At the PBE+rVV10L level, the (001) surface of CrB-type CaSi (Cmcm) (9.7 Å film) (remark: doubtful: it includes the strain energy of another functional's geometry) shows a surface energy of 0.92 J/m2.